Computed values

[DFT (PBE)] KNaMgTe₂ [Ima2, no. 46]: net spin moment = 0.00 Bohr magnetons per atom
[r2SCAN meta-GGA] RbHgI₃ [R-3, no. 148]: density ρ = 4.38 g/cm^3, cohesive energy = 1.83 eV atom⁻¹